vdW-DF run on BaAl2HfO6 in R32 finished: hole conductivity effective mass (directional harmonic mean) = 1.091 m₀
r2SCAN run on Ru4GeSi3 in R3 finished: theoretical energy gap = 0.25 eV